Computed values

crystal	space group	theory	remark	result
LuLiS2	R-3m, rhombohedral	PBEsol	-	mean electronic relative permittivity 6.308; long-wavelength refractive index (mean over directions) 2.511; birefringence (extraordinary less ordinary index) -0.265
Ni2PtCoN	P4/mmm, tetragonal	r²SCAN	not the ground state; doubtful: the cell isn't fully relaxed	density of states within about 0.4 eV of the Fermi level 1.021 states/eV per atom; spin polarisation near the Fermi level -3.22 %; largest spin moment on one atom 1.912 μB
Zr2Hf2Sc	C2/m, monoclinic	TM	-	volume 22.6 Å³/atom
Si3Ge2Sn	I-4m2, tetragonal	r²SCAN	-	formation energy 0.07 eV/atom
VSTe	P3m1	r²SCAN+D3(BJ)	-	computed band gap 0.00 eV
AlHfTi6	P-6m2, hexagonal	LDA	-	volume 16.6 Å³/atom
NaMgAsO4	I-4	r²SCAN	-	static dielectric constant 4.8
RhInNa2Cl6	R3, rhombohedral	HSE06	-	formation energy -1.32 eV/atom